Calculated properties

1. W(110) (clean surface), ordered monolayer of the phosphonic acid C12H24F3O3P (R-PO(OH)2 → RPO3H* + ½ H2, R = 12,12,12-trifluorododecyl), coverage 3.54 molecules nm⁻², 1 per surface cell: BEEF-vdW on rev-vdW-DF2 geometries (remark: this kind of calculation missed its lab check; such changes were mostly too negative) work function change upon coating -1.29 eV